compound; symmetry; system; functional; remark; result
AlSnCu; Ima2; -; PET-OMat-S (machine-learned potential); -; ΔEf 0.01 eV per atom
RuZn2Ge; P63/mmc; -; LDA; -; N(E) within ~0.2 eV of EF 0.491 states/eV per atom
BeCd₄S₅; I4̄; -; r2SCAN; -; static εr 9.1
InAl5P4Sb2; P3m1; -; PBEsol; without LO-TO splitting; ω_max(Γ) 439 1/cm
BaCu₂; P6/mmm; at the lattice parameters of BaAu₂; MACE-MPA-0 (machine-learned potential); without LO-TO splitting; ω_max(Γ) 101 1/cm
Zn₃STe₂; Imm2; -; HSE06; -; calculated energy band gap 2.04 eV
BaCaBiBr; R-3m; -; rev-vdW-DF2; -; effective mass of electrons 0.19 m_0
BaGa₂SiN₄; I4̄2m; -; PBEsol; -; "frequency of the lowest Γ-point optical mode (negative values denote imaginary frequencies) 150.0 1/cm; mean phonon thermal conductivity κph at a temperature of 300 K 7.250 W/m·K; lattice thermal conductivity perpendicular to the c axis at room temperature 8.074 W/m·K; c-axis κ_lat at room temperature 5.600 W/m·K; direction-averaged lattice contribution to the thermal conductivity at room temperature with every element isotopically pure 7.301 W/m·K"
LiTiRhPb; F-43m; -; BLYP; -; "VRH Poisson's ratio 0.365; vL (polycrystal) 3.975 km s⁻¹; transverse elastic wave velocity in the polycrystal 1.833 km s⁻¹; Debye temperature derived from elastic moduli 238.2 K"
Zn8SeTe7; P3m1; -3% biaxial strain in the (10-10) plane; HSE06; without LO-TO splitting; ω_max(Γ) 236 1/cm
Sn₃Ge₃Pb₄; R3m; -; r2SCAN; -; mean atomic volume 33.9 Å3/atom
NaLiZnPbSe₄; Pc; -; PBEsol; doubtful; static εr 10.8
CaTaIr₂Al; I4̄m2; -; WC; -; mean atomic volume 19.1 Å3/atom
CaAl₂C₂; P3̄m1; -2.4% isotropic strain within the (0001) plane; mBEEF; -; mean atomic volume 12.5 Å3/atom
Zr₂GaSb₃; P4̄m2; -; r²SCAN-L; -; N(E) within ~0.2 eV of EF 0.362 states/eV per atom
B19 MoRh; Pmma; -; PET-OMAD-S (machine-learned potential); -; "VRH shear modulus G 108.3 GPa; Young's modulus E in the Hill approximation 283.6 GPa; VRH Poisson's ratio 0.310; vL (polycrystal) 5.822 km s⁻¹; transverse elastic wave velocity in the polycrystal 3.056 km s⁻¹; Debye temperature derived from elastic moduli 419.8 K"